{"compound": "zinc-blende InP", "space_group": "F-43m", "system": "In on P's site, charge +3, spin 1/2, about Cs symmetry, nucleus: In with 4 P at 2.54 to 2.58 Å, 6.51 Å from the atom with the most spin, mean of 2 alike", "method": "r²SCAN on HSE06 geometries", "remark": "this charge is never the stable one; the isotropic part lacks core polarization; in a test radical the isotropic part was over 25% off the all-electron value", "Fermi contact hyperfine parameter a of ¹¹⁵In [MHz]": 20.4, "axial hyperfine parameter b for indium-115 (with A∥ = a + 2b) [MHz]": 2.68}
{"compound": "InGaZnO4", "space_group": "P2/m, #10", "system": "Ir(Ga), Ga and Zn ordered in rows, charge 0, spin 1, about Cs symmetry, nucleus: In with 6 O at 2.15 to 2.23 Å, 3.65 Å from the atom with the most spin, mean of 2 alike", "method": "DD-PBE0 on HSE06 geometries", "remark": "the isotropic part lacks core polarization", "Fermi contact hyperfine parameter a of ¹¹⁵In [MHz]": 2.76, "axial hyperfine parameter b for indium-115 (with A∥ = a + 2b) [MHz]": 0.48}
{"compound": "bixbyite In2O3", "space_group": "Ia-3", "system": "Os on In's site, charge +3, spin 1, on the In site with 6 O at a mean 2.19 Å, about C2 symmetry, nucleus: In with 6 O at 2.10 to 2.34 Å, 3.41 Å from the atom with the most spin, mean of 2 alike", "method": "r²SCAN on HSE06 geometries", "remark": "the isotropic part lacks core polarization", "Fermi contact hyperfine parameter a of ¹¹⁵In [MHz]": 62.5, "axial hyperfine parameter b for indium-115 (with A∥ = a + 2b) [MHz]": 3.73}
{"compound": "cassiterite (SnO2)", "system": "In(Sn), charge 0, spin 1/2, about Cs symmetry, nucleus: In with 6 O at 2.09 to 2.29 Å, part of the defect, 2.29 Å from the atom with the most spin", "method": "DFT-HSE06", "remark": "the isotropic part lacks core polarization", "Fermi contact hyperfine parameter a of ¹¹⁵In [MHz]": -42.9, "axial hyperfine parameter b for indium-115 (with A∥ = a + 2b) [MHz]": -1.59}
{"compound": "GaN", "system": "Ca(Ga)–In(Ga) pair, charge +1, spin 1, about Cs symmetry, nucleus: In with 4 N at 2.08 to 2.12 Å, part of the defect, 4.83 Å from the atom with the most spin", "method": "DD-PBE0 on HSE06 geometries", "remark": "the isotropic part lacks core polarization", "Fermi contact hyperfine parameter a of ¹¹⁵In [MHz]": -5.79, "axial hyperfine parameter b for indium-115 (with A∥ = a + 2b) [MHz]": 0.35}
{"compound": "monoclinic HfO2", "system": "In(Hf)–Nb(Hf) pair, charge +1, spin 1/2, about C1 symmetry, nucleus: In with 7 O at 2.09 to 2.34 Å, part of the defect, 2.21 Å from the atom with the most spin", "method": "DFT-HSE06", "remark": "the isotropic part lacks core polarization", "Fermi contact hyperfine parameter a of ¹¹⁵In [MHz]": -68.9, "axial hyperfine parameter b for indium-115 (with A∥ = a + 2b) [MHz]": -1.71}
{"compound": "ZnO", "system": "Cu(Zn)–In(Zn) pair, charge +1, spin 1/2, about C1 symmetry, nucleus: In with 4 O at 2.03 to 2.06 Å, part of the defect, 3.39 Å from the atom with the most spin", "method": "DFT-HSE06", "remark": "rough, as it's sensitive to the k-mesh; the isotropic part lacks core polarization", "Fermi contact hyperfine parameter a of ¹¹⁵In [MHz]": -1.56, "axial hyperfine parameter b for indium-115 (with A∥ = a + 2b) [MHz]": 0.40}
{"compound": "beta-Ga2O3", "space_group": "C2/m, #12", "system": "Be(Ga)–In(Ga) pair, charge 0, spin 1/2, on the Ga site with 4 O at a mean 1.84 Å and the Ga site with 6 O at a mean 2.00 Å, about C1 symmetry, nucleus: In with 6 O at 2.06 to 2.22 Å, part of the defect, 2.22 Å from the atom with the most spin", "method": "r²SCAN on HSE06 geometries", "remark": "the isotropic part lacks core polarization", "Fermi contact hyperfine parameter a of ¹¹⁵In [MHz]": -80.4, "axial hyperfine parameter b for indium-115 (with A∥ = a + 2b) [MHz]": -2.93}
{"compound": "diamond cubic Si", "space_group": "Fd-3m", "system": "In on Si's site next to interstitial Ni, charge 0, spin 1/2, about Cs symmetry, nucleus: In with 4 Si at 2.48 to 2.68 Å and 1 Ni at 2.53 Å, part of the defect, 2.53 Å from the atom with the most spin", "method": "PBEsol on HSE06 geometries", "remark": "the isotropic part lacks core polarization", "Fermi contact hyperfine parameter a of ¹¹⁵In [MHz]": -1.75, "axial hyperfine parameter b for indium-115 (with A∥ = a + 2b) [MHz]": 48.9}